At the r2SCAN+D4 level, CsGaPH in P3m1, #156 shows an average volume per atom of 23 Å³ per atom.